Calculated properties

crystal, symmetry, case, method, remark, result, expt.
CaMnO2, P4/mmm, on the lattice of CaFeO2, r2SCAN, -, ⟨dNN⟩ 2.081 Å; Mn-site bond length averaged over the 4 nearest neighbours 1.940 Å, -
orthorhombic WIrO4, Cmmm, "+1% biaxial strain parallel to (100), zero out-of-plane strain", r2SCAN, -, ⟨dNN⟩ 1.980 Å; shortest center-to-vertex distance in the W coordination polyhedron 1.927 Å; longest W bond length in the first coordination shell 2.027 Å, -
MnFeZn4, Immm, +2.25% shear strain between [100] and [001], PBEsol, -, ⟨dNN⟩ 2.459 Å; shortest center-to-vertex distance in the Zn coordination polyhedron 2.377 Å; longest Zn bond length in the first coordination shell 2.748 Å, -
rhombohedral Sc4AuAg2Cd, R-3m, "+3% uniaxial deformation along [0001], cell otherwise fixed", r2SCAN, -, ⟨dNN⟩ 2.927 Å; shortest center-to-vertex distance in the Cd coordination polyhedron 3.032 Å; longest Cd bond length in the first coordination shell 3.360 Å, -
orthorhombic DyRuNi, Imma, "-3.6% biaxial strain parallel to (100), zero out-of-plane strain", PBEsol, -, ⟨dNN⟩ 2.618 Å; shortest center-to-vertex distance in the Ni coordination polyhedron 2.451 Å; longest Ni bond length in the first coordination shell 2.508 Å, -
ScB12, Fm-3m, -, PBEsol, doubtful, ⟨dNN⟩ 1.766 Å; a 7.374 Å; Sc-site bond length averaged over the 24 nearest neighbours 2.740 Å, "a = 7.422 Å (UB12 type, X-ray powder diffraction)"
triclinic Au2AlGaSSe3, P1, cell parameters taken from Ag2AlGaSSe3, r2SCAN, -, ⟨dNN⟩ 2.357 Å; Au-site bond length averaged over the 4 nearest neighbours 2.789 Å, -
orthorhombic IrCo3Ni, Imm2, "+2% biaxial strain parallel to (010), zero out-of-plane strain", PBEsol, -, ⟨dNN⟩ 2.465 Å; shortest center-to-vertex distance in the Ni coordination polyhedron 2.420 Å; longest Ni bond length in the first coordination shell 2.604 Å, -
orthorhombic Sn2Si2CGe3, Cmm2, under +4.5% shear between [001] and [010], r2SCAN, -, ⟨dNN⟩ 2.228 Å; shortest center-to-vertex distance in the Sn coordination polyhedron 2.289 Å; longest Sn bond length in the first coordination shell 2.604 Å, -
trigonal Cu7Ag2, P-31m, under +3% shear between [0001] and [1-100], r2SCAN, -, ⟨dNN⟩ 2.523 Å; shortest center-to-vertex distance in the Cu coordination polyhedron 2.458 Å; longest Cu bond length in the first coordination shell 2.715 Å, -
hexagonal Ni3Sn, -, "+2% uniaxial deformation along [0001], cell otherwise fixed", r2SCAN, -, ⟨dNN⟩ 2.543 Å; shortest center-to-vertex distance in the Ni coordination polyhedron 2.516 Å; longest Ni bond length in the first coordination shell 2.734 Å, -
Ba2SnIn, Cm, "-4.5% uniaxial strain along [100], other dimensions held", r2SCAN, -, ⟨dNN⟩ 3.138 Å; shortest center-to-vertex distance in the In coordination polyhedron 2.862 Å; longest In bond length in the first coordination shell 2.905 Å, -
monoclinic C4Te6, P21/c, -, rVV10, doubtful, ⟨dNN⟩ 1.936 Å; shortest center-to-vertex distance in the Te coordination polyhedron 2.069 Å; longest Te bond length in the first coordination shell 2.146 Å, -
La4Ni3PtO10, P-1, "-3% biaxial strain in the (001) plane, other dimensions held", HSE06, -, ⟨dNN⟩ 2.012 Å; shortest center-to-vertex distance in the Ni coordination polyhedron 1.815 Å; longest Ni bond length in the first coordination shell 2.081 Å, -
trigonal ScAgSe2, P3m1, cell parameters taken from ScAgS2, HSE06, -, ⟨dNN⟩ 2.518 Å; average distance from the Se site to its first coordination shell 2.603 Å, -
orthorhombic InGa4AlAs6, Pmm2, cell parameters taken from InGa4AlP6, HSE06, -, ⟨dNN⟩ 2.384 Å; As-site bond length averaged over the 4 nearest neighbours 2.398 Å, -
hexagonal PtPd15, P-6m2, cell parameters taken from PtAu15, r2SCAN, -, ⟨dNN⟩ 2.861 Å; Pd-site bond length averaged over the 12 nearest neighbours 2.911 Å, -
orthorhombic AlBiTe, Pnma, cell parameters taken from InBiTe, PBEsol, -, ⟨dNN⟩ 2.735 Å; Al-site bond length averaged over the 4 nearest neighbours 2.755 Å, -
hexagonal SrCuSb, P63/mmc, cell parameters taken from CaCuSb, r2SCAN, -, ⟨dNN⟩ 2.805 Å; Sr-site bond length averaged over the 12 nearest neighbours 3.290 Å, -
monoclinic LaZnHfAs3, P21/m, "+2.4% uniaxial deformation along [001], cell otherwise fixed", r2SCAN, -, ⟨dNN⟩ 2.659 Å; shortest center-to-vertex distance in the La coordination polyhedron 3.034 Å; longest La bond length in the first coordination shell 3.324 Å, -
tetragonal lithium indium telluride, I-42d, cell parameters taken from LiGaTe2, PBEsol, -, ⟨dNN⟩ 2.641 Å; In-site bond length averaged over the 4 nearest neighbours 2.745 Å, -
monoclinic TaMoReSe6, Cm, under +1.5% shear between [001] and [010], r²SCAN+D3(BJ), -, ⟨dNN⟩ 2.522 Å; shortest center-to-vertex distance in the Ta coordination polyhedron 2.554 Å; longest Ta bond length in the first coordination shell 2.578 Å, -
Co2Pt, Cmcm, spins up-down-up-down, PBEsol, -, ⟨dNN⟩ 2.519 Å, -
rhombohedral NaZn4As3, R-3m, "+1.6% uniaxial deformation along [11-20], cell otherwise fixed", HSE06, -, ⟨dNN⟩ 2.560 Å; shortest center-to-vertex distance in the Zn coordination polyhedron 2.455 Å; longest Zn bond length in the first coordination shell 2.651 Å, -